Relaxed structures from a DFT study of the reaction Sn-O-H* + AlMe3 → Sn-O-AlMe2* + CH4 (next cycle's ligand exchange; following O-H* + SnCl4 → O-SnCl3* + HCl and then O-SnCl3* + H2O → O-SnCl2(OH)* + HCl and then O-SnCl2(OH)* + H2O → O-SnCl(OH)2* + HCl and then O-SnCl(OH)2* + H2O → O-Sn(OH)3* + HCl; the grafted Sn is bonded to one O and one OH of the surface) on α-cristobalite SiO2(101) with 4.9 single silanols per nm²

They can include metastable forms, forms that only their symmetry keeps from distorting, and reference structures, such as a clean host or a free molecule. Many lattices were held, and may come from another functional. Learned potentials proposed many of the starting structures, and made any amorphous part.

A slab (18 H, 67 O, 32 Si and 1 Sn atoms), relaxed in r2SCAN+rVV10 with the first 40 atoms held:
118
Lattice="12.8567 0 0 -2.0524 12.6918 0 0 0 27.5" pbc="T T F"
H 7.08 2.814 6
H 3.353 5.987 6
H -0.375 9.16 6
H 8.755 12.333 6
H 1.73 0.184 6.474
H 10.859 3.357 6.474
H 7.132 6.53 6.474
H 3.405 9.703 6.474
O 5.86 1.102 7.332
O 2.133 4.275 7.332
O 11.262 7.448 7.332
O 7.535 10.621 7.332
Si 6.589 2.542 7.355
Si 2.862 5.715 7.355
Si -0.866 8.888 7.355
Si 8.264 12.061 7.355
Si 2.254 0.294 7.843
O 9.266 0.518 7.774
Si 11.383 3.467 7.843
O 5.539 3.691 7.774
Si 7.656 6.64 7.843
O 1.812 6.864 7.774
Si 3.929 9.813 7.843
O 10.942 10.037 7.774
O 0 2.816 7.898
O 9.129 5.989 7.898
O 5.402 9.162 7.898
O 1.675 12.335 7.898
Si 5.232 0.017 8.345
O 2.383 1.84 8.29
Si 1.505 3.19 8.345
O 11.512 5.013 8.29
Si 10.634 6.363 8.345
O 7.785 8.186 8.29
Si 6.907 9.536 8.345
O 4.058 11.358 8.29
O 7.806 2.577 8.414
O 4.078 5.75 8.414
O 0.351 8.923 8.414
O 9.48 12.096 8.414
Si 9.109 1.72 8.85
Si 10.78 11.238 8.85
O 10.408 2.677 8.866
Si 5.377 4.892 8.853
O 6.68 5.848 8.866
Si 1.649 8.064 8.85
O 2.954 9.02 8.868
O -0.773 12.193 8.866
O 5.246 0.659 9.829
O 1.542 3.84 9.819
O 10.642 7.006 9.826
O 6.926 10.159 9.836
O 8.943 1.131 10.349
O 5.181 4.31 10.347
O 1.436 7.475 10.338
O 10.579 10.656 10.34
O 0.116 2.157 11.226
Si 4.587 0.408 11.278
Si 0.884 3.583 11.264
O 9.217 5.355 11.277
Si 10.002 6.772 11.288
O 5.496 8.491 11.289
Si 6.302 9.89 11.295
O 1.8 11.661 11.257
O -0.145 4.777 11.605
O 8.992 7.981 11.647
O 5.277 11.104 11.649
O 3.576 1.6 11.66
Si 9.464 1.365 11.866
Si 5.69 4.505 11.874
Si 1.953 7.655 11.861
Si -1.742 10.856 11.855
O 3.42 7.011 12.043
O -0.277 10.202 12.027
O 10.924 0.738 12.126
O 7.159 3.866 12.074
O 9.561 2.927 12.235
O 2.108 9.219 12.247
O -1.592 12.423 12.221
O 5.818 6.066 12.263
O 5.787 0.436 12.383
Si 12.48 1.104 12.363
O 2.045 3.606 12.388
Si 8.688 4.284 12.376
O 11.186 6.781 12.387
Si 4.946 7.419 12.388
O 7.461 9.941 12.417
Si 1.255 10.59 12.356
Si 5.077 12.306 12.692
O 8.404 0.58 12.824
Si 3.358 2.753 12.793
O 4.656 3.72 12.84
Si -0.366 5.902 12.754
O 0.917 6.888 12.837
Si 8.81 9.112 12.802
O 10.073 10.117 12.839
O -0.143 1.77 13.832
O 1.434 11.236 13.816
O 8.806 4.896 13.871
O 5.18 8.013 13.871
H 0.766 1.735 14.167
O 3.003 2.119 14.235
H 9.69 5.094 14.205
O -0.707 5.191 14.176
O 4.744 11.658 14.198
H -0.359 4.304 14.325
O 8.674 8.482 14.282
H 7.921 7.905 14.446
H 4.521 8.545 14.362
H 5.281 10.903 14.483
H 3.678 1.591 14.717
H 5.756 0.948 15.291
Sn 2.666 11.341 15.318
O 4.889 0.611 15.543
O 3.706 9.648 15.462
H 3.377 9.168 16.233
O 1.678 10.941 16.961
H 1.277 11.722 17.357

A slab (1 Al, 3 C, 27 H, 67 O, 32 Si and 1 Sn atoms), relaxed in r2SCAN+rVV10 with the first 40 atoms held:
131
Lattice="12.8567 0 0 -2.0524 12.6918 0 0 0 27.5" pbc="T T F"
H 7.08 2.814 6
H 3.353 5.987 6
H -0.375 9.16 6
H 8.755 12.333 6
H 1.73 0.184 6.474
H 10.859 3.357 6.474
H 7.132 6.53 6.474
H 3.405 9.703 6.474
O 5.86 1.102 7.332
O 2.133 4.275 7.332
O 11.262 7.448 7.332
O 7.535 10.621 7.332
Si 6.589 2.542 7.355
Si 2.862 5.715 7.355
Si -0.866 8.888 7.355
Si 8.264 12.061 7.355
Si 2.254 0.294 7.843
O 9.266 0.518 7.774
Si 11.383 3.467 7.843
O 5.539 3.691 7.774
Si 7.656 6.64 7.843
O 1.812 6.864 7.774
Si 3.929 9.813 7.843
O 10.942 10.037 7.774
O 0 2.816 7.898
O 9.129 5.989 7.898
O 5.402 9.162 7.898
O 1.675 12.335 7.898
Si 5.232 0.017 8.345
O 2.383 1.84 8.29
Si 1.505 3.19 8.345
O 11.512 5.013 8.29
Si 10.634 6.363 8.345
O 7.785 8.186 8.29
Si 6.907 9.536 8.345
O 4.058 11.358 8.29
O 7.806 2.577 8.414
O 4.078 5.75 8.414
O 0.351 8.923 8.414
O 9.48 12.096 8.414
Si 9.109 1.72 8.849
Si 1.649 8.064 8.849
Si 10.78 11.238 8.849
O 10.409 2.677 8.867
Si 5.377 4.893 8.854
O 6.681 5.848 8.866
O 2.953 9.021 8.868
O -0.773 12.193 8.867
O 5.253 0.659 9.831
O 1.538 3.831 9.824
O 10.636 7.004 9.827
O 6.934 10.16 9.835
O 8.94 1.127 10.347
O 5.182 4.313 10.349
O 1.439 7.476 10.337
O 10.57 10.654 10.336
O 0.111 2.143 11.231
O 1.792 11.645 11.219
Si 4.583 0.391 11.271
Si 0.881 3.569 11.27
O 9.228 5.339 11.28
Si 10.003 6.762 11.291
O 5.513 8.471 11.27
Si 6.31 9.875 11.29
O -0.147 4.761 11.618
O 5.273 11.08 11.645
O 3.575 1.58 11.665
O 8.987 7.963 11.658
Si 9.46 1.352 11.866
Si 5.692 4.5 11.876
Si 1.955 7.647 11.861
Si -1.749 10.847 11.852
O 3.426 7.012 12.043
O -0.284 10.189 12.012
O 10.918 0.72 12.124
O 7.161 3.861 12.071
O 9.557 2.91 12.245
O -1.594 12.411 12.225
O 5.818 6.058 12.279
O 2.104 9.213 12.254
Si 1.246 10.582 12.326
O 5.77 0.395 12.392
Si 12.474 1.09 12.367
O 2.043 3.581 12.395
Si 8.691 4.273 12.381
O 11.193 6.779 12.384
Si 4.953 7.418 12.383
O 7.46 9.928 12.42
Si 5.074 12.283 12.685
O 8.395 0.561 12.818
Si 3.364 2.738 12.794
O 4.659 3.706 12.836
Si -0.367 5.895 12.761
O 0.925 6.869 12.829
Si 8.809 9.099 12.81
O 10.071 10.106 12.835
O -0.157 1.748 13.838
O 1.427 11.266 13.773
O 8.803 4.885 13.875
O 5.189 8.049 13.85
H 0.75 1.714 14.178
O 3.02 2.103 14.241
H 9.686 5.077 14.218
O -0.724 5.198 14.184
O 4.75 11.617 14.195
O 8.684 8.484 14.294
H -0.331 4.341 14.38
H 4.514 8.54 14.359
H 7.933 7.913 14.485
H 5.308 10.871 14.465
H 3.694 1.588 14.728
H 0.829 8.571 15.171
Sn 2.686 11.301 15.245
H 5.788 0.884 15.502
O 3.67 9.619 15.502
O 4.899 0.534 15.631
H 1.979 7.5 15.978
H 3.095 9.015 16.012
C 1.095 8.134 16.144
H 0.291 7.409 16.342
O 1.438 11.055 16.814
H 1.238 11.873 17.285
H -1.532 9.902 17.519
Al 0.997 9.386 17.704
C -0.826 9.745 18.344
H 3.45 9.144 18.577
H -1.216 8.904 18.931
C 2.45 9.216 19.026
H -0.893 10.624 18.997
H 2.333 8.323 19.652
H 2.479 10.069 19.716

A slab (1 Al, 3 C, 27 H, 67 O, 32 Si and 1 Sn atoms), relaxed in r2SCAN+rVV10 with the first 40 atoms held:
131
Lattice="12.8567 0 0 -2.0524 12.6918 0 0 0 27.5" pbc="T T F"
H 7.08 2.814 6
H 3.353 5.987 6
H -0.375 9.16 6
H 8.755 12.333 6
H 1.73 0.184 6.474
H 10.859 3.357 6.474
H 7.132 6.53 6.474
H 3.405 9.703 6.474
O 5.86 1.102 7.332
O 2.133 4.275 7.332
O 11.262 7.448 7.332
O 7.535 10.621 7.332
Si 6.589 2.542 7.355
Si 2.862 5.715 7.355
Si -0.866 8.888 7.355
Si 8.264 12.061 7.355
Si 2.254 0.294 7.843
O 9.266 0.518 7.774
Si 11.383 3.467 7.843
O 5.539 3.691 7.774
Si 7.656 6.64 7.843
O 1.812 6.864 7.774
Si 3.929 9.813 7.843
O 10.942 10.037 7.774
O 0 2.816 7.898
O 9.129 5.989 7.898
O 5.402 9.162 7.898
O 1.675 12.335 7.898
Si 5.232 0.017 8.345
O 2.383 1.84 8.29
Si 1.505 3.19 8.345
O 11.512 5.013 8.29
Si 10.634 6.363 8.345
O 7.785 8.186 8.29
Si 6.907 9.536 8.345
O 4.058 11.358 8.29
O 7.806 2.577 8.414
O 4.078 5.75 8.414
O 0.351 8.923 8.414
O 9.48 12.096 8.414
Si 9.109 1.721 8.848
Si 1.651 8.064 8.848
Si 10.777 11.238 8.848
O 10.409 2.678 8.865
Si 5.375 4.891 8.855
O 6.68 5.844 8.864
O 2.951 9.023 8.866
O -0.773 12.189 8.866
O 5.262 0.675 9.82
O 1.553 3.832 9.824
O 10.653 6.995 9.832
O 6.911 10.161 9.834
O 8.949 1.133 10.346
O 5.164 4.304 10.344
O 1.463 7.462 10.335
O 10.546 10.663 10.338
O 0.138 2.137 11.223
O 1.805 11.659 11.192
Si 4.604 0.402 11.264
Si 0.909 3.561 11.273
O 9.211 5.354 11.28
Si 10.01 6.761 11.294
O 5.512 8.491 11.317
Si 6.304 9.898 11.303
O -0.122 4.755 11.621
O 3.578 1.579 11.656
O 9.017 7.978 11.654
O 5.285 11.108 11.676
Si -1.75 10.845 11.844
Si 9.467 1.372 11.863
Si 5.686 4.491 11.868
Si 1.982 7.659 11.855
O 7.154 3.837 12.031
O -0.28 10.189 11.956
O 10.929 0.743 12.118
O 3.441 7.023 12.087
O 9.573 2.936 12.227
O 2.115 9.23 12.22
O -1.598 12.405 12.238
O 5.822 6.048 12.259
Si 1.247 10.595 12.285
O 5.785 0.424 12.379
Si 12.484 1.095 12.362
O 2.06 3.575 12.409
Si 8.67 4.274 12.364
O 11.19 6.739 12.404
Si 4.98 7.419 12.432
O 7.492 9.962 12.395
Si 5.085 12.315 12.721
O 8.407 0.6 12.82
Si 3.378 2.717 12.8
O 4.662 3.7 12.846
Si -0.336 5.892 12.755
O 0.922 6.912 12.827
Si 8.812 9.11 12.804
O 10.103 10.085 12.855
O 1.404 11.246 13.748
O -0.142 1.774 13.827
O 8.732 4.875 13.867
O 5.243 7.983 13.909
H 0.769 1.752 14.16
O 3.02 2.067 14.241
O -0.574 5.202 14.211
H 9.571 5.21 14.2
O 4.768 11.708 14.23
H -0.403 4.255 14.278
O 8.623 8.477 14.278
H 7.753 8.101 14.466
H 4.636 8.595 14.453
H 5.183 10.874 14.526
H 3.59 1.415 14.689
Sn 2.726 10.958 15.172
H 3.245 6.166 15.344
H 1.489 6.451 15.413
O 3.892 9.502 15.453
H 2.744 7.728 15.809
O 4.528 0.085 15.895
C 2.442 6.664 15.893
H 0.317 10.114 15.913
H 5.334 0.446 16.28
O 1.189 9.975 16.303
H -0.669 7.285 16.5
H 2.462 6.284 16.918
Al 1.437 8.512 17.331
C -0.255 7.571 17.473
H -1.007 8.196 17.968
H -0.168 6.652 18.063
H 3.814 8.892 18.145
C 2.844 8.766 18.635
H 2.661 9.666 19.233
H 2.924 7.928 19.334

A slab (1 Al, 3 C, 27 H, 67 O, 32 Si and 1 Sn atoms), relaxed in r2SCAN+rVV10 with the first 40 atoms held:
131
Lattice="12.8567 0 0 -2.0524 12.6918 0 0 0 27.5" pbc="T T F"
H 7.08 2.814 6
H 3.353 5.987 6
H -0.375 9.16 6
H 8.755 12.333 6
H 1.73 0.184 6.474
H 10.859 3.357 6.474
H 7.132 6.53 6.474
H 3.405 9.703 6.474
O 5.86 1.102 7.332
O 2.133 4.275 7.332
O 11.262 7.448 7.332
O 7.535 10.621 7.332
Si 6.589 2.542 7.355
Si 2.862 5.715 7.355
Si -0.866 8.888 7.355
Si 8.264 12.061 7.355
Si 2.254 0.294 7.843
O 9.266 0.518 7.774
Si 11.383 3.467 7.843
O 5.539 3.691 7.774
Si 7.656 6.64 7.843
O 1.812 6.864 7.774
Si 3.929 9.813 7.843
O 10.942 10.037 7.774
O 0 2.816 7.898
O 9.129 5.989 7.898
O 5.402 9.162 7.898
O 1.675 12.335 7.898
Si 5.232 0.017 8.345
O 2.383 1.84 8.29
Si 1.505 3.19 8.345
O 11.512 5.013 8.29
Si 10.634 6.363 8.345
O 7.785 8.186 8.29
Si 6.907 9.536 8.345
O 4.058 11.358 8.29
O 7.806 2.577 8.414
O 4.078 5.75 8.414
O 0.351 8.923 8.414
O 9.48 12.096 8.414
Si 1.645 8.064 8.849
Si 10.778 11.238 8.848
Si 9.107 1.719 8.855
O 10.41 2.673 8.868
Si 5.379 4.898 8.861
O 6.686 5.845 8.864
O 2.953 9.016 8.869
O -0.773 12.191 8.867
O 5.251 0.643 9.837
O 1.542 3.811 9.833
O 10.647 6.999 9.828
O 6.98 10.154 9.829
O 1.398 7.476 10.331
O 10.548 10.658 10.334
O 8.92 1.145 10.359
O 5.183 4.391 10.384
O 0.073 2.134 11.23
O 5.532 8.429 11.2
O 1.721 11.646 11.193
Si 4.564 0.365 11.269
Si 0.87 3.547 11.272
O 9.247 5.297 11.255
Si 10.002 6.733 11.281
Si 6.314 9.843 11.257
O 5.268 11.052 11.548
O -0.147 4.753 11.605
O 8.968 7.921 11.64
O 3.587 1.58 11.661
Si 9.396 1.332 11.899
Si 5.649 4.573 11.93
Si 1.908 7.658 11.854
Si 11.054 10.845 11.859
O 3.384 7.032 12.009
O -0.341 10.187 12.032
O 7.126 3.961 12.138
O 10.87 0.733 12.153
O 2.047 9.224 12.239
O -1.652 12.407 12.247
O 9.462 2.884 12.323
Si 1.19 10.594 12.319
O 5.735 0.304 12.403
Si 12.428 1.094 12.374
O 2.014 3.537 12.417
Si 8.676 4.296 12.403
O 5.73 6.115 12.423
O 11.177 6.756 12.39
Si 4.887 7.498 12.375
O 7.429 9.875 12.423
Si 5.043 12.185 12.661
O 8.343 0.489 12.82
Si 3.358 2.72 12.801
O 4.622 3.724 12.843
Si -0.378 5.873 12.757
O 0.902 6.863 12.837
Si 8.781 9.047 12.799
O 10.011 10.095 12.828
O 4.998 8.394 13.719
O -0.186 1.769 13.839
O 1.394 11.284 13.761
O 8.868 4.989 13.862
H 5.096 10.398 14.049
O 4.742 11.317 14.075
H 0.719 1.706 14.18
O 3.052 2.06 14.247
O -0.728 5.139 14.166
H 9.776 5.061 14.191
H -0.386 4.246 14.299
H 8.327 7.491 14.338
O 8.675 8.386 14.265
H 4.281 8.519 14.405
H 2.839 5.871 14.629
H 3.73 1.501 14.673
Sn 2.765 11.151 15.141
H 0.109 8.453 15.228
H 4.074 4.787 15.313
O 4.996 0.389 15.496
C 3.435 5.646 15.515
O 3.324 9.322 15.492
H 4.059 6.504 15.769
H 0.656 6.906 15.848
C 0.514 7.956 16.12
H 2.77 5.423 16.35
H 5.144 0.584 16.428
Al 2.141 8.818 16.786
H -0.281 7.97 16.877
O 1.685 10.685 16.87
H 0.777 10.988 16.975
H 3.565 7.335 18.33
C 3.021 8.28 18.444
H 3.749 9.021 18.792
H 2.3 8.129 19.255

A slab (1 Al, 3 C, 27 H, 67 O, 32 Si and 1 Sn atoms), relaxed in r2SCAN+rVV10 with the first 40 atoms held:
131
Lattice="12.8567 0 0 -2.0524 12.6918 0 0 0 27.5" pbc="T T F"
H 7.08 2.814 6
H 3.353 5.987 6
H -0.375 9.16 6
H 8.755 12.333 6
H 1.73 0.184 6.474
H 10.859 3.357 6.474
H 7.132 6.53 6.474
H 3.405 9.703 6.474
O 5.86 1.102 7.332
O 2.133 4.275 7.332
O 11.262 7.448 7.332
O 7.535 10.621 7.332
Si 6.589 2.542 7.355
Si 2.862 5.715 7.355
Si -0.866 8.888 7.355
Si 8.264 12.061 7.355
Si 2.254 0.294 7.843
O 9.266 0.518 7.774
Si 11.383 3.467 7.843
O 5.539 3.691 7.774
Si 7.656 6.64 7.843
O 1.812 6.864 7.774
Si 3.929 9.813 7.843
O 10.942 10.037 7.774
O 0 2.816 7.898
O 9.129 5.989 7.898
O 5.402 9.162 7.898
O 1.675 12.335 7.898
Si 5.232 0.017 8.345
O 2.383 1.84 8.29
Si 1.505 3.19 8.345
O 11.512 5.013 8.29
Si 10.634 6.363 8.345
O 7.785 8.186 8.29
Si 6.907 9.536 8.345
O 4.058 11.358 8.29
O 7.806 2.577 8.414
O 4.078 5.75 8.414
O 0.351 8.923 8.414
O 9.48 12.096 8.414
Si 1.645 8.065 8.85
Si 10.778 11.237 8.849
Si 9.103 1.718 8.854
O 10.41 2.669 8.868
Si 5.38 4.897 8.858
O 6.685 5.846 8.865
O 2.956 9.014 8.868
O -0.775 12.194 8.866
O 5.258 0.661 9.829
O 1.539 3.8 9.84
O 10.652 6.999 9.828
O 6.991 10.155 9.828
O 1.401 7.489 10.338
O 10.568 10.645 10.332
O 8.876 1.143 10.351
O 5.189 4.38 10.38
O 5.554 8.429 11.196
O 1.748 11.641 11.16
Si 4.582 0.362 11.261
O 0.041 2.175 11.275
Si 0.881 3.559 11.291
O 9.298 5.277 11.263
Si 10.025 6.728 11.287
Si 6.335 9.846 11.26
O -0.104 4.788 11.63
O 5.283 11.044 11.555
O 3.589 1.567 11.661
O 8.976 7.902 11.653
Si 9.385 1.302 11.881
Si 5.68 4.56 11.917
Si 1.923 7.678 11.856
Si 11.074 10.847 11.856
O 3.397 7.037 11.995
O -0.312 10.212 12.042
O 10.855 0.664 12.052
O 7.159 3.956 12.111
O -1.654 12.416 12.224
O 9.486 2.85 12.318
Si 4.905 7.483 12.347
O 2.074 9.239 12.25
Si 1.224 10.617 12.316
O 5.756 0.308 12.387
Si 12.389 1.08 12.355
O 2.042 3.526 12.421
Si 8.712 4.269 12.398
O 5.748 6.104 12.404
O 11.202 6.777 12.391
O 7.449 9.864 12.426
Si 5.046 12.169 12.678
O 8.353 0.47 12.831
Si 3.395 2.719 12.788
O 4.657 3.716 12.843
Si -0.352 5.907 12.778
Si 8.805 9.041 12.805
O 10.033 10.089 12.823
O 0.928 6.896 12.86
O 5.012 8.368 13.711
O 1.449 11.357 13.726
O -0.245 1.755 13.821
O 8.892 4.958 13.86
H 5.041 10.36 14.024
O 4.722 11.288 14.069
H 9.793 5.021 14.206
O -0.708 5.182 14.19
O 3.274 2.062 14.279
O 8.708 8.391 14.277
H -0.326 4.312 14.354
H 8.377 7.49 14.358
H 4.3 8.423 14.379
H 2.437 1.62 14.473
H -0.126 1.124 14.556
H 0.308 9.08 14.754
H -0.778 12.315 14.756
H 4.746 1.106 15.223
Sn 2.742 11.362 15.188
H -1.236 8.637 15.432
O 3.33 9.507 15.525
O 5.392 0.475 15.592
H 10.516 12.015 15.554
C -0.238 9.01 15.702
C -1.274 12.211 15.729
H 2.665 9.079 16.082
H 0.87 0.455 16.3
H 0.231 8.203 16.283
Al -0.409 10.699 16.717
O 1.418 11.296 16.764
H 1.587 12.017 17.384
C -0.872 10.59 18.627
H 10.943 10.277 18.768
H -0.255 9.864 19.169
H -0.773 11.549 19.152

A slab (1 Al, 3 C, 27 H, 67 O, 32 Si and 1 Sn atoms), relaxed in r2SCAN+rVV10 with the first 40 atoms held:
131
Lattice="12.8567 0 0 -2.0524 12.6918 0 0 0 27.5" pbc="T T F"
H 7.08 2.814 6
H 3.353 5.987 6
H -0.375 9.16 6
H 8.755 12.333 6
H 1.73 0.184 6.474
H 10.859 3.357 6.474
H 7.132 6.53 6.474
H 3.405 9.703 6.474
O 5.86 1.102 7.332
O 2.133 4.275 7.332
O 11.262 7.448 7.332
O 7.535 10.621 7.332
Si 6.589 2.542 7.355
Si 2.862 5.715 7.355
Si -0.866 8.888 7.355
Si 8.264 12.061 7.355
Si 2.254 0.294 7.843
O 9.266 0.518 7.774
Si 11.383 3.467 7.843
O 5.539 3.691 7.774
Si 7.656 6.64 7.843
O 1.812 6.864 7.774
Si 3.929 9.813 7.843
O 10.942 10.037 7.774
O 0 2.816 7.898
O 9.129 5.989 7.898
O 5.402 9.162 7.898
O 1.675 12.335 7.898
Si 5.232 0.017 8.345
O 2.383 1.84 8.29
Si 1.505 3.19 8.345
O 11.512 5.013 8.29
Si 10.634 6.363 8.345
O 7.785 8.186 8.29
Si 6.907 9.536 8.345
O 4.058 11.358 8.29
O 7.806 2.577 8.414
O 4.078 5.75 8.414
O 0.351 8.923 8.414
O 9.48 12.096 8.414
Si 1.646 8.065 8.849
Si 10.778 11.237 8.849
Si 9.101 1.718 8.852
O 10.408 2.668 8.869
Si 5.38 4.897 8.857
O 6.685 5.848 8.864
O 2.956 9.015 8.869
O -0.774 12.192 8.865
O 5.262 0.665 9.828
O 1.543 3.788 9.845
O 10.651 6.996 9.83
O 6.985 10.157 9.83
O 8.862 1.136 10.344
O 1.406 7.488 10.337
O 10.566 10.645 10.332
O 5.197 4.374 10.374
O 1.764 11.637 11.147
O 5.573 8.407 11.192
Si 4.58 0.37 11.258
O 0.048 2.164 11.286
Si 0.897 3.543 11.304
O 9.312 5.263 11.268
Si 10.036 6.716 11.293
Si 6.345 9.826 11.264
O -0.09 4.777 11.63
O 5.273 11.005 11.581
O 3.596 1.566 11.677
O 8.982 7.883 11.671
Si 9.397 1.287 11.865
Si 5.687 4.545 11.911
Si 1.933 7.669 11.854
Si 11.082 10.846 11.853
O 10.861 0.641 12.008
O 3.409 7.032 11.993
O -0.303 10.205 12.021
O 7.169 3.939 12.103
O 2.083 9.234 12.249
O -1.647 12.409 12.23
O 9.495 2.831 12.314
Si 4.92 7.465 12.344
Si 1.23 10.611 12.293
O 5.764 0.31 12.383
Si 12.387 1.068 12.363
O 2.051 3.52 12.435
Si 8.722 4.251 12.395
O 5.765 6.089 12.4
O 11.217 6.764 12.394
O 7.462 9.856 12.425
Si 5.048 12.163 12.661
O 8.361 0.455 12.823
Si 3.395 2.706 12.827
O 4.667 3.709 12.833
Si -0.336 5.893 12.78
Si 8.819 9.034 12.809
O 10.05 10.076 12.82
O 0.94 6.888 12.858
O 5.035 8.35 13.709
O 1.452 11.36 13.702
O 12.525 1.73 13.835
O 8.897 4.923 13.865
H 5.07 10.446 14.128
O 4.707 11.356 14.106
H 9.802 5.001 14.201
O -0.691 5.173 14.194
O 3.183 2.078 14.294
O 8.722 8.405 14.293
H -0.295 4.31 14.367
H 8.341 7.527 14.386
H 4.319 8.401 14.368
H -0.042 1.125 14.542
H 0.456 8.999 14.75
H 3.934 1.662 14.751
H -0.798 12.359 14.845
Sn 2.674 11.327 15.2
H 10.491 11.634 15.27
H 6.111 0.728 15.462
H -0.974 8.394 15.531
O 5.192 0.497 15.64
O 3.335 9.506 15.557
C -0.027 8.916 15.731
C -1.42 12.01 15.679
H 2.638 9.03 16.033
H 0.406 0.171 16.335
H 0.564 8.206 16.329
Al -0.431 10.607 16.689
O 1.35 11.367 16.746
H 1.435 12.186 17.25
C -0.899 10.444 18.594
H 10.926 10.091 18.718
H -0.26 9.732 19.13
H -0.84 11.396 19.135

A slab (1 Al, 3 C, 27 H, 67 O, 32 Si and 1 Sn atoms), relaxed in r2SCAN+rVV10 with the first 40 atoms held:
131
Lattice="12.8567 0 0 -2.0524 12.6918 0 0 0 27.5" pbc="T T F"
H 7.08 2.814 6
H 3.353 5.987 6
H -0.375 9.16 6
H 8.755 12.333 6
H 1.73 0.184 6.474
H 10.859 3.357 6.474
H 7.132 6.53 6.474
H 3.405 9.703 6.474
O 5.86 1.102 7.332
O 2.133 4.275 7.332
O 11.262 7.448 7.332
O 7.535 10.621 7.332
Si 6.589 2.542 7.355
Si 2.862 5.715 7.355
Si -0.866 8.888 7.355
Si 8.264 12.061 7.355
Si 2.254 0.294 7.843
O 9.266 0.518 7.774
Si 11.383 3.467 7.843
O 5.539 3.691 7.774
Si 7.656 6.64 7.843
O 1.812 6.864 7.774
Si 3.929 9.813 7.843
O 10.942 10.037 7.774
O 0 2.816 7.898
O 9.129 5.989 7.898
O 5.402 9.162 7.898
O 1.675 12.335 7.898
Si 5.232 0.017 8.345
O 2.383 1.84 8.29
Si 1.505 3.19 8.345
O 11.512 5.013 8.29
Si 10.634 6.363 8.345
O 7.785 8.186 8.29
Si 6.907 9.536 8.345
O 4.058 11.358 8.29
O 7.806 2.577 8.414
O 4.078 5.75 8.414
O 0.351 8.923 8.414
O 9.48 12.096 8.414
Si 1.646 8.066 8.849
Si 10.78 11.237 8.849
Si 9.102 1.718 8.854
O 10.409 2.668 8.869
Si 5.379 4.897 8.859
O 6.685 5.846 8.864
O 2.956 9.015 8.868
O -0.776 12.196 8.865
O 5.255 0.662 9.829
O 1.528 3.803 9.837
O 10.645 6.996 9.829
O 6.998 10.164 9.823
O 1.404 7.498 10.341
O 10.588 10.635 10.332
O 8.872 1.139 10.35
O 5.191 4.378 10.379
O 5.563 8.427 11.179
Si 6.334 9.848 11.248
O 1.737 11.668 11.181
Si 4.572 0.39 11.264
O 0.018 2.204 11.295
Si 0.872 3.581 11.292
O 9.297 5.283 11.286
Si 10.021 6.736 11.293
O 5.265 11.037 11.532
O -0.108 4.818 11.62
O 3.588 1.6 11.654
O 8.971 7.912 11.655
Si 9.377 1.296 11.881
Si 5.673 4.562 11.919
Si 1.93 7.692 11.856
Si 11.08 10.858 11.858
O 3.404 7.052 11.996
O 10.847 0.663 12.057
O 7.152 3.953 12.118
O -0.305 10.237 12.087
O 2.079 9.256 12.25
O -1.656 12.434 12.196
O 9.471 2.843 12.324
Si 4.917 7.489 12.338
Si 1.236 10.637 12.338
O 5.756 0.329 12.385
Si 12.38 1.089 12.359
O 2.035 3.557 12.414
Si 8.704 4.267 12.41
O 5.757 6.11 12.393
O 11.202 6.801 12.394
O 7.442 9.88 12.419
Si 5.029 12.16 12.651
O 8.344 0.452 12.828
Si 3.38 2.738 12.802
O 4.644 3.738 12.848
Si -0.35 5.93 12.776
Si 8.8 9.059 12.798
O 10.029 10.106 12.819
O 0.933 6.914 12.861
O 5.032 8.377 13.7
O 1.502 11.374 13.749
O -0.255 1.73 13.838
O 8.881 4.938 13.88
H 5.044 10.365 14.005
O 4.694 11.283 14.049
H 9.786 5.027 14.212
O -0.709 5.205 14.187
O 3.248 2.085 14.277
O 8.701 8.421 14.276
H -0.292 4.357 14.375
H 8.314 7.545 14.372
H 4.305 8.424 14.359
H 2.43 1.614 14.469
H -0.165 1.074 14.555
H 0.296 8.974 14.654
H -0.871 12.239 14.745
H -1.237 8.451 15.288
Sn 2.708 11.198 15.267
H 10.385 11.747 15.345
O 3.238 9.302 15.446
C -0.266 8.867 15.59
C -1.453 12.019 15.649
H 2.49 8.809 15.814
H 6.394 0.289 15.851
O 5.537 0.023 16.199
H 0.224 8.074 16.173
H 0.551 0.222 16.285
Al -0.537 10.535 16.626
O 1.262 11.187 16.703
H 1.47 11.811 17.408
C -1 10.381 18.533
H 10.81 10.088 18.68
H -0.394 9.631 19.055
H -0.875 11.326 19.078
